DFT results

When electrons as charge carriers in Ce(AsO₄)F in No. 62 is calculated with r2SCAN + SOC (remark: The undoped crystal's own electrons and holes change the coefficient by 10 μV/K or more up to 10¹⁸ per cm³ at 900 K, and the second set's often at heavier doping and lower temperature too. Those values hang on the gap, and on giving electrons and holes the same relaxation time. r2SCAN usually makes a gap too narrow. HSE06 gives these bands a gap of 3.17 eV; The electrons are so heavy that they may hop rather than move in bands, which the calculation assumes), the absolute Seebeck coefficient S(T = 900 K) at doping level N = 1e+18 cm⁻³ is -690 uV/K, the absolute Seebeck coefficient S(T = 900 K) at doping level N = 1e+19 cm⁻³ is -749 uV/K, the absolute Seebeck coefficient S(T = 900 K) at doping level N = 1e+20 cm⁻³ is -554 uV/K and the absolute Seebeck coefficient S(T = 900 K) at doping level N = 1e+21 cm⁻³ is -354 uV/K.
We ran HSE06 + SOC on holes in CaRhF₅ in No. 15 (remark: The holes are so heavy that they may hop rather than move in bands, which the calculation assumes) and found that its absolute Seebeck coefficient S(T = 900 K) at doping level N = 1e+18 cm⁻³ is 840 uV/K, its absolute Seebeck coefficient S(T = 900 K) at doping level N = 1e+19 cm⁻³ is 642 uV/K, its absolute Seebeck coefficient S(T = 900 K) at doping level N = 1e+20 cm⁻³ is 443 uV/K and its absolute Seebeck coefficient S(T = 900 K) at doping level N = 1e+21 cm⁻³ is 244 uV/K.
We ran HSE06 + SOC on electrons as charge carriers in PbC₁₀N₂H₈Br₂ in No. 12 and found that its absolute Seebeck coefficient S(T = 900 K) at doping level N = 1e+18 cm⁻³ is -709 uV/K, its absolute Seebeck coefficient S(T = 900 K) at doping level N = 1e+19 cm⁻³ is -511 uV/K, its absolute Seebeck coefficient S(T = 900 K) at doping level N = 1e+20 cm⁻³ is -312 uV/K and its absolute Seebeck coefficient S(T = 900 K) at doping level N = 1e+21 cm⁻³ is -108 uV/K.
We ran r2SCAN + SOC on holes in YSiTe₃ in No. 162 (remark: The undoped crystal's own electrons and holes change the coefficient by 10 μV/K or more up to 10¹⁸ per cm³ at 900 K, and the second set's often at heavier doping and lower temperature too. Those values hang on the gap, and on giving electrons and holes the same relaxation time. r2SCAN usually makes a gap too narrow. HSE06 gives these bands a gap of 1.21 eV) and found that its absolute Seebeck coefficient S(T = 900 K) at doping level N = 1e+18 cm⁻³ is 312 uV/K, its absolute Seebeck coefficient S(T = 900 K) at doping level N = 1e+19 cm⁻³ is 470 uV/K, its absolute Seebeck coefficient S(T = 900 K) at doping level N = 1e+20 cm⁻³ is 284 uV/K and its absolute Seebeck coefficient S(T = 900 K) at doping level N = 1e+21 cm⁻³ is 113 uV/K.
We ran HSE06 + SOC on electrons as charge carriers in barium hypophosphite in No. 68 and found that its absolute Seebeck coefficient S(T = 900 K) at doping level N = 1e+18 cm⁻³ is -623 uV/K, its absolute Seebeck coefficient S(T = 900 K) at doping level N = 1e+19 cm⁻³ is -426 uV/K, its absolute Seebeck coefficient S(T = 900 K) at doping level N = 1e+20 cm⁻³ is -238 uV/K and its absolute Seebeck coefficient S(T = 900 K) at doping level N = 1e+21 cm⁻³ is -107 uV/K.
When holes in ZnGaAlTe₄ in No. 82 is calculated with HSE06 + SOC, the absolute Seebeck coefficient S(T = 900 K) at doping level N = 1e+18 cm⁻³ is 636 uV/K, the absolute Seebeck coefficient S(T = 900 K) at doping level N = 1e+19 cm⁻³ is 438 uV/K, the absolute Seebeck coefficient S(T = 900 K) at doping level N = 1e+20 cm⁻³ is 248 uV/K and the absolute Seebeck coefficient S(T = 900 K) at doping level N = 1e+21 cm⁻³ is 98 uV/K.
When electrons as charge carriers in silver titanate in No. 15 is calculated with r2SCAN + SOC, the absolute Seebeck coefficient S(T = 900 K) at doping level N = 1e+18 cm⁻³ is -676 uV/K, the absolute Seebeck coefficient S(T = 900 K) at doping level N = 1e+19 cm⁻³ is -478 uV/K, the absolute Seebeck coefficient S(T = 900 K) at doping level N = 1e+20 cm⁻³ is -282 uV/K and the absolute Seebeck coefficient S(T = 900 K) at doping level N = 1e+21 cm⁻³ is -101 uV/K.
When electrons as charge carriers in Ba₂CuO₂F in No. 166 is calculated with HSE06 + SOC, the absolute Seebeck coefficient S(T = 900 K) at doping level N = 1e+18 cm⁻³ is -762 uV/K, the absolute Seebeck coefficient S(T = 900 K) at doping level N = 1e+19 cm⁻³ is -564 uV/K, the absolute Seebeck coefficient S(T = 900 K) at doping level N = 1e+20 cm⁻³ is -367 uV/K and the absolute Seebeck coefficient S(T = 900 K) at doping level N = 1e+21 cm⁻³ is -177 uV/K.
When electrons as charge carriers in Cu₂MgSe₂ in No. 166 is calculated with r2SCAN + SOC (remark: The undoped crystal's own electrons and holes change the coefficient by 10 μV/K or more up to 10¹⁸ per cm³ at 900 K, and the second set's often at heavier doping and lower temperature too. Those values hang on the gap, and on giving electrons and holes the same relaxation time. r2SCAN usually makes a gap too narrow. HSE06 gives these bands a gap of 1.27 eV), the absolute Seebeck coefficient S(T = 900 K) at doping level N = 1e+18 cm⁻³ is -304 uV/K, the absolute Seebeck coefficient S(T = 900 K) at doping level N = 1e+19 cm⁻³ is -174 uV/K and the absolute Seebeck coefficient S(T = 900 K) at doping level N = 1e+20 cm⁻³ is -63 uV/K.
When electrons as charge carriers in Pb₅I₂F₈ in No. 160 is calculated with r2SCAN + SOC, the absolute Seebeck coefficient S(T = 900 K) at doping level N = 1e+18 cm⁻³ is -707 uV/K, the absolute Seebeck coefficient S(T = 900 K) at doping level N = 1e+19 cm⁻³ is -509 uV/K, the absolute Seebeck coefficient S(T = 900 K) at doping level N = 1e+20 cm⁻³ is -310 uV/K and the absolute Seebeck coefficient S(T = 900 K) at doping level N = 1e+21 cm⁻³ is -111 uV/K.
We ran HSE06 + SOC on holes in Cs2TiCl6 in Fm-3m and found that its absolute Seebeck coefficient S(T = 900 K) at doping level N = 1e+18 cm⁻³ is 847 uV/K, its absolute Seebeck coefficient S(T = 900 K) at doping level N = 1e+19 cm⁻³ is 648 uV/K, its absolute Seebeck coefficient S(T = 900 K) at doping level N = 1e+20 cm⁻³ is 450 uV/K and its absolute Seebeck coefficient S(T = 900 K) at doping level N = 1e+21 cm⁻³ is 253 uV/K.
When holes in ScAl(BO₃)₂ in No. 148 is calculated with HSE06 + SOC, the absolute Seebeck coefficient S(T = 900 K) at doping level N = 1e+18 cm⁻³ is 868 uV/K, the absolute Seebeck coefficient S(T = 900 K) at doping level N = 1e+19 cm⁻³ is 670 uV/K, the absolute Seebeck coefficient S(T = 900 K) at doping level N = 1e+20 cm⁻³ is 472 uV/K and the absolute Seebeck coefficient S(T = 900 K) at doping level N = 1e+21 cm⁻³ is 281 uV/K.